First-principles data

HSEsol gives a 2D slab of W2S3Se (space group P2_1/m) (1 layer) (remark: doubtful) an ionization potential of 6.2 eV.